Simulation summary

## InGaZnO$_{4}$ quenched into the amorphous state at 270 K ps⁻¹, Ga atom (bonded to 4 O; 3.08 Å from the defect) at interstitial H (charge -1; as H on metal; nearest metals Ga at 1.7 Å, Zn at 1.8 Å, Zn at 2.6 Å, In at 3.0 Å and Ga at 3.1 Å)
DFT (r2SCAN) results
remark: not checked against measurements; a learned potential made the glass; usually not the lowest form at this charge; without the cell's charged background, about 0.2 eV higher per unit of positive charge; with the core hole its sign may differ
initial-state Ga 1s binding-energy shift (relative to its element's mean in the defect-free film): -0.10 eV
initial-state Ga 1s binding-energy shift (relative to the same atom without the defect): 0.04 eV